First-principles data

Task: estimate the r²SCAN result for a Ga atom (bonded to 4 O; 2.38 Å from the defect) at interstitial H (charge -1; as a hydroxyl; nearest metals Ga at 2.4 Å, In at 2.7 Å, In at 2.7 Å, In at 2.9 Å and In at 3.1 Å) in amorphous oxide with a metal composition of In:Ga:Zn = 4:1:1 (remark: such values missed their lab check; a learned potential made the glass; metals trap two of the electrons, and in HSE06 such forms are almost never as stable as charge +1; includes a lasting rearrangement of the glass).
Answer: ⁷¹Ga quadrupole coupling constant (C_Q) 14.6 MHz and η (EFG) 0.23

Task: estimate the rev-vdW-DF2 result for a single Ir dopant replacing a host atom 2.2 Å under the Ta(110) surface.
Answer: Ir height above the topmost atoms of the clean surface -2.29 Å, shift of Ir from its lattice site 0.04 Å, r(Ir–nearest Ta) 2.73 Å, Bader charge on Ir -1.64 e and maximum host-atom displacement 0.09 Å

Q: What does r2SCAN+rVV10 give for GaN(10-10) passivated by one NH2 on each outermost Ga and one H on each outermost N, with 8.1 HF per nm² adsorbed (surface area of 0.99 nm² per cell) (remark: from a provisional projection)?
A: The average ICOHP of the H-N bonds for added H coordinated to 1 N is -8.50 eV and the avg. H-N bond order from ICOBI, added H on 1 N is 0.80.

Q: What does RPBE on r2SCAN geometries give for Ti incorporated on the Al sublattice in Al1 Rh1 [Pm-3m] (remark: not checked against measurements)?
A: The heat of solution of titanium (references: bulk Ti and bulk Al) is 0.47 eV.

Q: What does HSE06 ΔSCF on r2SCAN geometries give for Cl incorporated on the C sublattice adjacent to B incorporated on the Si sublattice in 4H-SiC (4H polytype, charge 0, on the C site with 4 Si at 1.88 to 1.90 Å and the Si site with 4 C at 1.88 to 1.89 Å, atom: Cl with 3 Si at 2.19 to 2.62 Å and 1 B at 2.37 Å, part of the defect) (remark: such values missed their lab check, which had only other elements)?
A: The Cl 2p core-level binding energy shift relative to substitutional Cl on the C site in charge state +3 is -2.10 eV.

Task: estimate the GGA-PBEsol result for polar orthorhombic (Pca2_1) ZrO2, Mg on 3.12% of cation sites, compensating O vacancies on 1.56% of O sites, uncompensated O vacancies on 1.56% of O sites (0 GPa, Zr31MgO62 quasirandom supercell, single configuration) (remark: not checked against measurements).
Answer: average low-frequency dielectric constant at constant strain 26.6, ⟨ε_∞⟩ 5.65, static dielectric constant along the long a axis at fixed strain 22.4, ε_22(0), electronic plus ionic, at fixed strain 28.3 and κ along the polar axis c (static, fixed strain) 29.3

Q: What does PBEsol on HSE06 geometries give for Hg incorporated on the Si sublattice in low quartz (SiO2) (charge +1, spin 3/2, about C1 symmetry, nucleus: Hg with 2 O at 1.93 to 1.98 Å, part of the defect, 2.49 Å from the atom with the most spin) (remark: a lower, rearranged state exists; the ground state is unsure; the isotropic part lacks core polarization)?
A: The ¹⁹⁹Hg isotropic hyperfine parameter a is 583 MHz and the anisotropic ¹⁹⁹Hg hyperfine constant b (A∥ = a + 2b) is -22.1 MHz.

Task: estimate the RPBE//rev-vdW-DF2 result for the reaction Mo((CH3)3CN)2* → Mo((CH3)3CN)* + (CH3)3CN* on Mo/N-terminated β-Mo2N(001) (remark: this method puts whole depositions too far uphill; the program warned about an electronic state).
Answer: reaction energy at infinite separation of the adsorbed species 1.34 eV

Task: estimate the ωB97M-V//ωB97X-D3(BJ) result for an intermediate of the gas-phase reaction Mo(N(CH3)2)4 + Si(NH2)4 → Mo(N(CH3)2)3(NH2) + Si(NH2)3(N(CH3)2) (singlet, with both the old and the new bonds; second reactant: a molecular model of an amino group; surface modeled: silicon nitride) (remark: not checked against measurements; spin-contaminated).
Answer: ΔH(298 K) relative to separated reactants -4.7 kJ mol⁻¹

Q: What does r2SCAN+rVV10 give for the etch step (*Si)(*SiF)2SiF + F2(g) → (*Si)(*SiF)SiF2 + *SiF2 (F2 breaking the Si-Si chain bond) on Si(110) with a single fluorine atom chemisorbed on each first-layer silicon atom (simulation cell of 1.25 nm²) (remark: this method missed its lab check on barriers; a lower path may exist; for an etchant aimed at that atom, though a free one may go elsewhere)?
A: The energy barrier from the adsorbed reactants to the transition state is 0.14 eV, the saddle-point energy relative to the separated-reactant asymptote is -0.02 eV and the overall barrier height (largest energy of any state relative to any preceding state) is 0.14 eV.

Task: estimate the PBE0-D3(BJ)/SMD//B3LYP-D4 result for water attack on cluster-modeled SiGe (Si(GeH3)(OH)2-GeH3) with Si-Ge bond rupture in aqueous solution (microsolvated by 6 additional waters, in pure water, associative channel) (remark: this method missed its lab check; ωB97M-V's barriers for Ge and SiGe are far above those from measured etch rates).
Answer: Gibbs free energy barrier at 25 °C (largest rise from the reactants or any preceding minimum) 66.2 kJ mol⁻¹ and log10 of the Eyring rate constant per bond (s⁻¹) in pure water at 25 °C 1.2

Q: What does r2SCAN ΔSCF on HSE06 geometries give for a Si atom (bonded to 2 O at 1.62 to 1.64 Å, 1 F at 1.67 Å and 1 N at 1.73 Å; bonded to the added F; 1.8 Å into the amorphous Si4O5N2 from the interface) at an O vacancy with added F (charge +1; 0.3 Å into the amorphous Si4O5N2 from the interface) in a stack of Si4O5N2/Si(001) stack (remark: atoms' shifts narrowly missed their lab check; one small model of the interface; a final state kept from drawing electrons into an empty level; the frozen core made Si's shifts 12% too large in test molecules; includes this model's interface dipole)?
A: The Si 2p core-level shift relative to the mean binding energy inside defect-free Si is 5.35 eV.

Task: estimate the ωB97M-V/SMD//B3LYP-D4 result for the aqueous cleavage of the Si-Si bond of SiF3-SiH2PH2 (a cluster model of phosphorus-doped silicon) by OH⁻ (3 further explicit waters, etchant at 1 mol/L, associative path) (remark: this method missed its lab check; the change with temperature is unreliable).
Answer: Gibbs free energy barrier at 80 °C (largest rise from the reactants or any preceding minimum) 68.6 kJ mol⁻¹ and log10 of the per-bond transition state theory rate in s⁻¹ at 80 °C in 1 M etchant 2.7

Task: estimate the r²SCAN result for Ta incorporated on the Mo sublattice adjacent to N incorporated on the S sublattice in 2H-MoS2 (2H polytype, at the measured lattice, charge -1, Cs symmetry, local vibrational mode: the 2nd highest of 3).
Answer: kinetic energy distribution (KED) fraction for the N atom in the defect 0.91, kinetic energy fraction of the mode localized on the larger contributor of the 2 Mo neighbors at 2.01 Å from the defect N 0.03, lower of the kinetic energy distribution (KED) fractions for the 2 molybdenum atoms 2.01 Å from the defect's nitrogen 0.03 and polar angle θ of the displacement relative to c (defect N) 57 degrees

Task: estimate the r²SCAN result for an O atom (bonded to 4 In and 1 Ga; 2.94 Å from the defect) at interstitial H (charge -1; as H on metal; nearest metals Ga at 1.6 Å, In at 2.1 Å, In at 2.6 Å, In at 3.2 Å and In at 3.5 Å) in In-Ga-O in the amorphous phase (In:Ga at. ratio 2:1) (remark: such values missed their lab check; a learned potential made the glass; usually not the lowest form at this charge; the sign means little, as η is near 1).
Answer: ¹⁷O quadrupolar coupling constant C_Q 2.55 MHz and η (EFG) 0.99

Q: What does r²SCAN give for a Ga atom (bonded to 4 O; 3.27 Å from the defect) at an O vacancy (charge +2; the missing O was bonded to 3 Ga; nearest metals Ga at 2.1 Å, Ga at 2.2 Å, Ga at 3.0 Å, Ga at 3.1 Å and Ga at 3.3 Å) in amorphous Ga2O3 (remark: such values missed their lab check; a learned potential made the glass)?
A: The ⁷¹Ga quadrupole coupling constant (C_Q) is 16.9 MHz and the η (EFG) is 0.58.

Task: estimate the r²SCAN result for the N interstitial in zircon (ZrSiO4) (remark: this charge state isn't settled).
Answer: closest nitrogen–oxygen distance, charge state +5 1.21 Å, closest nitrogen–oxygen distance, charge state +4 1.22 Å, closest nitrogen–oxygen distance, charge state +3 1.26 Å and closest nitrogen–oxygen distance, charge state 0 1.37 Å

Task: estimate the r²SCAN result for a Ga atom (bonded to 4 O; 3.38 Å from the defect) at an O vacancy (charge 0; the missing O was bonded to 3 Ga; nearest metals Ga at 1.5 Å, Ga at 1.5 Å, Ga at 2.4 Å, Ga at 3.0 Å and Ga at 3.0 Å) in amorphous In-Ga oxide (In:Ga = 1:2) (remark: not checked against measurements; a learned potential made the glass; with the core hole its sign may differ).
Answer: initial-state contribution to the Ga 1s binding energy shift from the average over Ga atoms in the defect-free film -0.07 eV and Ga 1s BE shift (initial state only, same atom, defective minus pristine) 0.12 eV

Q: What does ωB97M-V/SMD//B3LYP-D4 give for H3PO4-assisted hydrolysis of the Ge–Ge bond in the germanium cluster model GeH2(OH)-GeH3 in aqueous solution (microsolvated by 3 additional H2O, c(etchant) = 1 mol/L, direct path without an adduct) (remark: this method missed its lab check)?
A: The free energy of the pre-reaction complex with respect to the isolated reactants at 25 °C is 15.0 kJ mol⁻¹, the Gibbs energy of activation Δ‡G at 25 °C for step 1 (germanium–oxygen bond formation, germanium–germanium bond cleavage and hydrogen transfer) referenced to the separated reactants is 154.5 kJ mol⁻¹, the Gibbs free energy change from the separated reactants to the bond-cleaved intermediate bearing a new group on the central atom at 25 °C is 137.3 kJ mol⁻¹, the G(TS2) − G(separated reactants) for H transfer at 25 °C is 139.2 kJ mol⁻¹ and the Gibbs free energy of the product complex relative to the separated reactants at 25 °C is 13.4 kJ mol⁻¹.

Task: estimate the r²SCAN result for the S interstitial in Mo1 Si2 [I4/mmm] (lowest-energy site, S coordinated by 3 Si and 3 Mo, host Si pushed off lattice sites).
Answer: Bader charge on S -1.44 e and QTAIM atomic basin volume of S 14.7 Å3

Task: estimate the PBEsol on HSE06 geometries result for Ga on Al's site next to Mg on Al's site in θ-Al2O3 [C2/m] (charge 0, spin 1/2, on the Al site with 4 O at a mean 1.77 Å and the Al site with 6 O at a mean 1.93 Å, about C1 symmetry, nucleus: Al with 6 O at 1.87 to 1.97 Å, 1.97 Å from the atom with the most spin) (remark: HSE06, which gave the structure, may spread the hole too far).
Answer: quadrupole coupling constant C_Q(²⁷Al) 3.47 MHz and N↑ − N↓ in the atom's Voronoi cell -0.004 electrons

Task: estimate the HISS result for a Si vacancy near the interface of SiO2 on Si(111) (3.8 Å into the Si from interface 2, at a site bonded to 4 Si) (remark: one site in one model; a metastable level in HSE06; the defect moves or rebonds away from this site; a nearby site is lower; a lower state of another sort isn't counted; the same calculation in HSE06 missed its lab check).
Answer: +2/+1 CTL with respect to the VBM of Si 1.17 eV

Q: What does r2SCAN ΔSCF on r2SCAN+rVV10 geometries give for a Cl atom (bonded to C of the surface) of reacted SiCl4 (split into Cl3Si (on C) and Cl (on C)) on symmetrically dimerized bare diamond(100)(2×1) surface (coverage 0.99 × 10¹⁴ cm⁻²) (remark: its lab check passed, but had no case like this; other products may be lower)?
A: The BE(Cl 2p3/2) relative to E_vac of the surface prior to adsorption (single-line experimental calibration) is 205.04 eV.

Q: What does r²SCAN give for an O atom (bonded to 2 In and 1 Ga; 1.89 Å from the defect) at interstitial H (charge +1; as a hydroxyl; nearest metals Ga at 2.5 Å, In at 2.5 Å, Ga at 2.7 Å, In at 2.7 Å and Ga at 3.0 Å) in In-Ga-O in the amorphous phase (In:Ga at. ratio 3:1) (remark: such values missed their lab check; a learned potential made the glass; includes a lasting rearrangement of the glass)?
A: The ¹⁷O quadrupolar coupling constant C_Q is 4.41 MHz and the η (EFG) is 0.59.